| Compound | Symmetry | System | Theory | Average outward displacement of the defect's nearest neighbors [Å] | Largest atomic shift in the host crystal [Å] |
|---|---|---|---|---|---|
| Hf4CN3 | P4/mmm | neutral N-on-C antisite, 32-atom cell | r2SCAN meta-GGA | 0.023 | 0.038 |
| WMo2Al | Fm-3m | neutral Mo_Al, 32-site supercell | r2SCAN meta-GGA | -0.037 | 0.045 |
| Y2Rh3GaGe4 | P-4m2 | neutral Vac_Rh (4-fold site), 30-site supercell | r2SCAN meta-GGA | 0.062 | 0.160 |
| In4Ga2As5Sb | P1 | neutral Ga vacancy (site 2 of 2), 24-atom cell | r2SCAN meta-GGA | -0.498 | 2.145 |